compound	symmetry	system	theory	remark	result
amorphous oxide with a metal composition of In:Ga:Zn = 3:1:1	-	O atom (bonded to 2 In and 1 Ga at 1.81 to 2.14 Å), defect-free, quenched sample 2	r2SCAN meta-GGA	such values missed their lab check; a learned potential made the glass	nuclear quadrupole coupling constant C_Q of ¹⁷O 3.37 MHz; asymmetry parameter of the nuclear quadrupole interaction 0.75
substitutional Ir at the Sc site 2.6 Å below the Al/Sc-terminated Al₃Sc(111) surface	-	-	RPBE on rescaled rev-vdW-DF2 geometries	the same calculation in rev-vdW-DF2 missed its lab check on pure metals	substitutional energy of Ir at the Sc site (μ_Ir and μ_Sc from the pure solids) 0.57 eV; ΔE_seg (this site minus the equivalent site at 4.9 Å depth) -0.61 eV
W₂NiP₃	No. 12	r2SCAN structure, axes b < c < a	HSE06 + Boltzmann transport with a constant mean free path	the same calculation in r2SCAN missed its lab check	low-field ordinary Hall constant at 295 K, averaged over field directions (positive if hole-like) 4.28 ×10⁻¹⁰ m³/C
the aqueous conversion of [Co(C2H4NO2)(H2O)4]⁺ (octahedral, quartet, ligand bound by 1 amine N and 1 carboxyl O) to [Co(C2H4NO2)(H2O)5]⁺ (octahedral, quartet, ligand bound by 1 carboxyl O)	-	balanced by liquid water; ligand, in any protonation state: glycinate	r2SCAN-D4/SMD//B3LYP-D4 with no outer waters	not checked against measurements	standard Gibbs free energy change at 25 °C 34.5 kJ/mol
bare tungsten(110)	-	reaction Hf(OtBu)4 → C16H35HfO4* + H* (by C-H scission; Hf(OtBu)4 = tetrakis(tert-butoxo)hafnium) at a full inhibitor layer of bis(dimethylamino)dimethylsilane (bound by SiMe2(NMe2)2 → SiC4H12N* + C2H6N*; 1.3 per nm²), 1.48 nm² cell	r2SCAN+rVV10	the inhibitors move aside, over an unknown barrier	reacting C–H bond distance at the saddle point 1.56 Å; reacting H–W bond distance at the saddle point 2.20 Å; reacting C–W bond distance at the saddle point 3.59 Å
amorphous indium gallium oxide with an atomic In:Ga ratio of 3:1	-	O atom (bonded to 2 In and 1 Ga; 2.88 Å from the defect) at an O vacancy holding one H (charge -1; as H on metal; the missing O was bonded to 3 In and 1 Ga; nearest metals Ga at 1.6 Å, In at 2.3 Å, In at 2.6 Å, In at 3.0 Å and In at 3.6 Å)	HSE06 on r2SCAN geometries	such values missed their lab check; a learned potential made the glass; it may ionize in a larger cell; metals trap two of the electrons, and in HSE06 such forms are almost never as stable as charge +1	nuclear quadrupole coupling constant C_Q of ¹⁷O 4.78 MHz
Si(001) surface with a 2×1 surface unit cell and Cl termination	-	reaction SiCl2(g) + Cl* → SiCl3* (insertion in a surface bond) at a surface Ge atom next to Si, 2.36 nm² cell	ωB97M-V//r2SCAN+rVV10 with a CCSD(T) cluster correction	not checked against measurements	reactant adsorption energy (negative if bound) -0.31 eV; E(product) − E(separated reactants) -2.03 eV
α-cristobalite SiO₂ (101) with silanol number αOH = 4.9 nm⁻² (single silanols)	-	C atom (in C7H12HfN; bonded to 3 H and N; C-N 1.46 Å) of the adsorbed product of the step O-Hf(C5H5)(NMe2)2* + H2 → O-HfH(C5H5)(NMe2)* + HNMe2 (earlier: HfCp(NMe2)3 binds at O-H and loses NMe2 as HNMe2), coverage 0.61 per nm²	r2SCAN+rVV10	the product may have lower forms	carbon–hydrogen bond length 1.10 Å; height above the topmost non-hydrogen atom of the adsorbate-free surface 3.1 Å
TiN (100), bare	-	reaction ZrCl4 → ZrCl3* + Cl* at a full inhibitor layer of butanethiol (bound by BuSH → C4H9S* + ½ H2; 5.6 per nm²), less one molecule per cell,, 1.78 nm² cell	optB88-vdW//r2SCAN+rVV10	not checked against measurements; an unconfirmed saddle; the inhibitors move aside, over an unknown barrier; the reference layer relaxed to a lower form	transition-state energy relative to the separated reactants 0.80 eV; ΔETS = ETS(with inhibitor) − ETS(without inhibitor), best site on each surface 2.95 eV
the reaction Mo(NH3)Br3* → Mo(HBr)(NH2)Br2* on Mo/N-terminated β-Mo2N(001)	-	-	RPBE//rev-vdW-DF2	this method puts whole depositions too far uphill	ΔE_rxn (species adsorbed separately) 1.31 eV
3C-SiC	F-43m	N on Si's site next to a vacancy of Si, in the lowest form on its migration path	r2SCAN meta-GGA	a rival form or path lies close; not checked against measurements	relaxation volume at charge -1, Fermi level at the top of the valence band -10.0 Å³; relaxation volume (charge state -1, electron reservoir at the CBM) -9.5 Å³
Si-terminated C54 TiSi2(010) under a thin melt-quenched TiN layer	-	layer of 44 atoms per nm², mean of 2 samples, cut with its top layer 0.72 Å above the next (Ti) layer, 163 Å² surface cell, with a the shortest axis and c the longest	r2SCAN meta-GGA	not checked against measurements; a learned potential made the layer; the bare face reconstructs in this cell; so thin a layer can crystallize, which makes the result depend on the cell	k∥-conserving fraction of electron reflection 0.33; interband share of electron reflection 0.52
gas-phase ion-pair formation e⁻ + YMe2 → YMe⁺ + CH3⁻ + e⁻	-	-	PBE0-D3(BJ)//ωB97X-D3(BJ)	not checked against measurements	Eth (thermochemical, 0 K) 8.57 eV
AlN(10-10) surface with one NH₂ bonded to each topmost Al atom and one H to each topmost N atom	-	reaction N-AlMe2* + N → N-AlMe(CH2)* + NH (hydrogen abstraction by a radical; following N-H* + AlMe3 → N-AlMe2* + CH4; the grafted Al is bonded to one N and one NH2 of the surface), 0.93 nm² cell	rev-vdW-DF2//r2SCAN+rVV10	not checked against measurements	ΔE from infinitely separated reactants to infinitely separated products 0.63 eV; relative energy of the adsorbed product state before desorption (separated reactants = 0) 0.47 eV; energy cost of releasing the product molecule from the surface into the gas phase 0.16 eV
Co vacancy on Si-terminated fluorite CoSi2(311)	-	ideal cut, lowest-energy termination	RPBE + transition-state theory with r2SCAN vibrations	the same calculation in r2SCAN missed its lab check on pure metals' adatoms; the vibrations may not be converged with the k-points; a lower path may exist; a lower form of the defect may exist; may depend on the cell's size; this ideal face wouldn't be stable in equilibrium	lg D_defect (D in cm²/s, 300 °C, along [0-11]) -10.2
reaction BC* → B* + C* on Al-terminated θ-CuAl2(001)	-	-	harmonic transition-state theory on RPBE//rev-vdW-DF2	the saddle has no imaginary mode on a rigid slab; the barrier may be too low, as DFT didn't follow the whole path	log10(kf/s⁻¹) at 200 °C -6.3; log10(kf/s⁻¹) at 300 °C -2.9; log10(kf/s⁻¹) at 400 °C -0.5; log10 of the reverse rate constant in s⁻¹ at 300 °C, per site at unit coverages 0.9
(Sc, Nb)-codoped t-ZrO₂ (P42/nmc) with dopants on 6.25% and 6.25% of cation sites, respectively	-	stress-free, one quasi-random Zr28Sc2Nb2O64 cell	r2SCAN meta-GGA	not checked against measurements	average high-frequency dielectric constant ε∞ 5.11
a free-standing (110) film of 6 cation layers cut from tetragonal (P42/nmc) ZrO2	-	indexed on a 3.6 × 3.6 × 5.2 Å cell, with 1 H2O taken up on each face per 26 Å² cell	one-shot HSE06 on r2SCAN+rVV10 orbitals and geometries	not checked against measurements; it may have no barrier to the lower form; sensitive to the arrangement of H; only metastable; the k-mesh can miss a band edge	E_vac − E_CBM(bulk) at the surface with the higher vacuum level 2.12 eV; electron affinity measured from the bulk EC to the lower of the two surface vacuum levels 2.04 eV
gaseous SnMe2(NH2)	-	name: amidodimethyltin	ωB97M-V without VV10//ωB97X-D3(BJ)	not checked against measurements	orientationally averaged static electronic polarizability 12.5 Å³
amorphous oxide with a metal composition of In:Ga:Zn = 3:1:2	-	Ga atom (bonded to 4 O; 3.19 Å from the defect) at an O vacancy (charge +2; the missing O was bonded to 2 In and 1 Zn; nearest metals Zn at 2.0 Å, In at 2.3 Å, In at 2.6 Å, Ga at 3.2 Å and Zn at 3.3 Å)	r2SCAN meta-GGA	not checked against measurements; a learned potential made the glass; without the cell's charged background, about 0.2 eV higher per unit of positive charge; with the core hole its sign may differ	initial-state Ga 1s binding energy relative to the average for gallium in the defect-free film 0.28 eV; Ga 1s binding energy shift in the initial-state approximation, relative to the same atom without the defect -0.03 eV
amorphous HfO2 between TiN(001) electrodes with 5.2 more O per nm²	-	O atom (bonded to 1 Ti at 1.80 Å and 2 Hf at 2.10 to 2.50 Å; 2.8 Å from the defect's centre; 1.9 Å into the amorphous HfO2 from the electrode's outer plane) at O on N's site (in the electrode's outer plane) in a stack	LAK ΔSCF on r2SCAN geometries	atoms' shifts narrowly missed their lab check; one small model of the interface; the stack has a lower, rebuilt form; the shift's zero is unsure by a few tenths of an eV	O 1s core-level shift (CLS) referenced to the average binding energy 3 to 5.5 Å from the metal in amorphous HfO₂ with the defect absent -0.29 eV
the gas-phase dissociation Ru(acac)(CO)2⁺ → Ru(CO)2 + acac⁺ (rearranged)	-	acac: acetylacetonato	ωB97M-V//ωB97X-D3(BJ)	not checked against measurements	energy of dissociation at 0 K 5.19 eV
amorphous oxide with a metal composition of In:Ga:Zn = 1:3:2	-	O atom (neighbours Ga at 1.83 Å (which has 4 O), In at 2.16 Å (5 O), In at 2.30 Å (5 O), In at 2.55 Å (4 O); 2.75 Å from the defect) at an O vacancy holding one H (charge -1; as H on metal; the missing O was bonded to 2 In, 1 Ga and 1 Zn; nearest metals Ga at 1.8 Å, In at 1.9 Å, Zn at 2.6 Å, In at 3.0 Å and Ga at 3.6 Å)	LAK ΔSCF on r2SCAN geometries	not checked against measurements; a learned potential made the glass; it may ionize in a larger cell; metals trap two of the electrons, and in HSE06 such forms are almost never as stable as charge +1; without the cell's charged background, about 0.2 eV higher per unit of positive charge	core-electron binding energy shift ΔCEBE of O 1s from the O mean in the defect-free film 0.39 eV
Si3N4 on Si(001)	-	Si atom (bonded to 4 Si at 2.35 to 2.38 Å; 9.3 Å into the Si from the interface) in a stack	r2SCAN ΔSCF on HSE06 geometries	atoms' shifts narrowly missed their lab check; one small model of the interface; the frozen core made Si's shifts 12% too large in test molecules	ΔBE(Si 2p) vs. the mean in the Si interior 0.00 eV
N + Co system (two neutral atoms in free space)	-	lowest electronic state found, spin-unrestricted	scalar-relativistic PBE0	unlike r2SCAN's	difference between the numbers of majority- and minority-spin electrons at 0.9 Å 0.00; difference between the numbers of majority- and minority-spin electrons at 1 Å 0.00
w-Al₀.₆₇Sc₀.₃₃N:Lu with Lu at 16.7% of cation sites	-	stress-free, one quasi-random Al24Sc16Lu8N48 cell, single domain	r2SCAN+rVV10	-	clamped-ion contribution to the piezoelectric constant e33 -0.43 C/m2; internal-relaxation part of the piezoelectric stress coefficient e33 3.58 C/m2; clamped-ion elastic modulus C33 327 GPa
wurtzite ZnO	-	F_{O}-v_{Zn} complex, charge 0, spin 1/2, about C1 symmetry, nucleus: F with 3 Zn at 2.04 to 2.06 Å, part of the defect, 3.65 Å from the atom with the most spin	HSE06 hybrid DFT	in a test radical the isotropic part was over 25% off the all-electron value	smallest-magnitude principal value of the ¹⁹F hyperfine tensor 2.96 MHz; intermediate-magnitude principal value of the ¹⁹F hyperfine tensor -3.18 MHz; largest-magnitude ¹⁹F HFC tensor principal component -3.21 MHz; core contribution to the ¹⁹F Fermi-contact hyperfine coupling -0.53 MHz
disordered RuO₂ adlayer on Ru(0001) with surface OH coverage of 3.8 per nm² (model of native RuOx on Ru)	-	RuO4 adsorbed, 1.57 nm² cell	r2SCAN+rVV10	a structure isn't fully relaxed; includes a rearrangement of the surface; its electronic state is in doubt; one patch of a glass that a learned potential made	d_min(O_molecule–Ru_surface) 1.90 Å; d_min(Ru_molecule–O_surface) 2.00 Å; d_min(O_molecule–H_surface) 2.14 Å; percentage elongation of the most stretched Ru-O bond of the adsorbate 11 %; Q_Bader(adsorbate) -0.79 e
bare Mo(110)	-	reaction GaMe3 → C3H8Ga* + H* (by C-H scission; GaMe3 = trimethylgallium), 1.12 nm² cell	rev-vdW-DF2//r2SCAN+rVV10	not checked against measurements	reaction energy with the products still adsorbed, referenced to the separated reactants -2.07 eV
reaction Ti(CH3NCH2)(N(CH3)2)3* → Ti(N(CH3)2)3* + CH3NCH2* on Si-terminated TiSi(210) (axes b < c < a)	-	-	r2SCAN+rVV10//rev-vdW-DF2	the same calculation in rev-vdW-DF2 missed its lab check; the barrier may be too low, as DFT didn't follow the whole path	intrinsic activation energy of the surface step, from the adsorbed reactant 0.63 eV
substitutional N at the O site in an amorphous SiO₂ stack between Ru(0001) electrodes with 1.1 extra O/nm²	-	4.4 Å from the electrode's outer plane at interface 1, in the amorphous SiO2, at a site bonded to 2 Si, 10.5×10¹³ per cm²	r2SCAN meta-GGA	one site in one model	change in the electrode's Bader electron count caused by the defect -0.41; net Bader charge of the N atom -2.14 e; nearest-neighbor distance of the N atom, to Si 1.65 Å
the gas-phase oxidative addition RhCl(CO) + CH3CH2I → Rh(C2H5)ClI(CO)	-	-	transition-state theory with Eckart tunneling on r2SCAN-D4//ωB97X-D3(BJ)	the same calculation in ωB97M-V missed its lab check on rates; needs a change of spin, so may be far slower; overstated, as the saddle lies below the reactants; may be far slower at low pressure; backside and radical paths weren't searched	log10 of the singlet-channel high-pressure limiting rate coefficient in cm³ molecule⁻¹ s⁻¹ at 100 °C -9.6; log10 of the singlet-channel high-pressure limiting rate coefficient in cm³ molecule⁻¹ s⁻¹ at 200 °C -9.6; log10 of the singlet-channel high-pressure limiting rate coefficient in cm³ molecule⁻¹ s⁻¹ at 300 °C -9.6; log10 of the singlet-channel high-pressure limiting rate coefficient in cm³ molecule⁻¹ s⁻¹ at 400 °C -9.8